First-principles data

Calculations on orthorhombic Hg3 Sb1 in Pmmm with GGA-PBEsol (remark: without LO-TO splitting) yield a highest Γ-point phonon frequency of 103 cm⁻¹.